First-principles data

Formula	Space group	System	Theory	Remark	Result
sapphire (Al$_{2}$O$_{3}$)	-	interstitial ruthenium atom (Ru$_\text{i}$), charge +1, spin 1/2, about Ci symmetry, nucleus: Al with 6 O at 1.81 to 2.13 Å and 1 Ru at 2.24 Å, 2.24 Å from the atom with the most spin, mean of 2 alike	hybrid DFT (HSE06)	-	²⁷Al C$_{Q}$ -7.38 MHz; asymmetry parameter η 0.04; net unpaired spin inside the atomic Voronoi polyhedron -0.003 electrons; PAW-sphere s spin population of the atom -0.002 electrons; spin-up minus spin-down p occupation in the atom's PAW sphere -0.002 electrons; d-orbital spin population in the atom's PAW sphere -0.001 electrons
wurtzite AlN	P63mc	C on N's site next to Ca on Al's site, charge +1, spin 1/2, about Cs symmetry, nucleus: Al with 4 N at 1.86 to 1.94 Å, 1.94 Å from the atom with the most spin	DD-PBE0 on HSE06 geometries	this charge is never the stable one	²⁷Al C$_{Q}$ 9.36 MHz; net unpaired spin inside the atomic Voronoi polyhedron -0.002 electrons